{"compound": "m-hafnium oxide", "system": "oxygen vacancy next to a niobium substitutional on hafnium (V_O–Nb_Hf), charge +2, spin 1/2, on the O site with 3 Hf at a mean 2.08 Å, about C1 symmetry, nucleus: Hf with 6 O at 2.02 to 2.21 Å, 3.47 Å from the atom with the most spin", "method": "PBEsol on HSE06 geometries", "atomic spin population (Voronoi partitioning) [electrons]": 0.137}
{"compound": "diamond cubic silicon", "system": "zinc at a substitutional site next to sulfur at a substitutional site (Zn_Si–S_Si), charge +1, spin 1/2, about Cs symmetry, nucleus: Si with 3 Si at 2.32 to 2.36 Å and 1 Zn at 2.41 Å, with the most spin, mean of 2 alike", "method": "HSE06", "remark": "probably depends on the cell's size", "atomic spin population (Voronoi partitioning) [electrons]": 0.156, "l = 0 projected spin population in the atom's PAW sphere [electrons]": 0.007, "atomic p spin population ρ_p (PAW sphere) [electrons]": 0.066, "d-orbital spin population in the atom's PAW sphere [electrons]": 0.002}
{"compound": "4H-silicon carbide", "system": "beryllium substitutional on carbon (Be_C), 4H polytype, charge +1, spin 3/2, on the quasi-cubic site of C, about C3v symmetry, nucleus: Si with 4 C at 1.87 to 1.89 Å, 4.79 Å from the atom with the most spin, mean of 6 alike", "method": "r2SCAN on HSE06 geometries", "remark": "this charge is never the stable one", "atomic spin population (Voronoi partitioning) [electrons]": 0.013}
{"compound": "alpha-Al2O3", "space_group": "R-3c", "system": "Cr on Al's site, charge -2, spin 5/2, about C3 symmetry, nucleus: Al with 6 O at 1.80 to 2.10 Å, 2.87 Å from the atom with the most spin, mean of 3 alike", "method": "PBEsol on HSE06 geometries", "atomic spin population (Voronoi partitioning) [electrons]": 0.010}